First-principles data

r2SCAN+rVV10 run on CsPb2F5 in I4/mmm finished: electron density of states mass = 0.78 m_e, effective density of conduction states at 300 K = 1.7e+19 per cm³, distance to the next conduction band = 0.21 eV, hole mass = 1.0 m_e, hole density of states mass = 2.7 m_e, effective density of valence states at 300 K = 1.1e+20 per cm³
r2SCAN+rVV10 run on GeTe₂ in C2/c finished: band centre from the Fermi level (filled shells, Te 5p) = -2.19 eV
r2SCAN+rVV10 run on C₆H₅NO₅S in P1̄ finished: quadrupole coupling size (S) = 5.11 MHz, highest NQR line (S) = 2.60 MHz
r²SCAN run on MgGa3 in Pm-3m finished: colour CIELAB (L*) = 95, colour CIELAB (a*) = 1, colour CIELAB (b*) = 2, colour CIELAB (C*) = 2
r²SCAN run on Sc3Mg2Pd4 in P-3m1 finished: volume = 17.7 Å³ per atom
r²SCAN run on NaI₃O₈ in P4̄ finished: volume = 16.0 Å³ per atom
r²SCAN run on Sr3NiGa3 in C2/m finished: shear modulus = 15.8 GPa, Young's modulus = 41.4 GPa, Poisson ratio = 0.31, density = 4.71 g/cm³, hydrostatic bulk modulus = 35.0 GPa, universal anisotropy index = 1.1
r²SCAN run on calcium manganese cobalt phosphide CaMnCoP₂ in I4̄m2 finished: plasma frequency = 2.91 eV, rms Fermi velocity = 4.02 ×10⁵ m/s, resistivity times mean free path = 25.8 ×10⁻¹⁶ Ω m², lowest plasma frequency = 2.83 eV, highest plasma frequency = 2.95 eV, resistivity times mean free path along best axis = 25.3 ×10⁻¹⁶ Ω m²